- Ti2Ga6C in Fm-3m: LDA density of states within about 0.2 eV of the Fermi energy 0.812 states/eV per atom
- Ag4TiSe2S2 in P-42_1m: HSE calculated smallest valence-to-conduction band gap at the same k-point 2.432 eV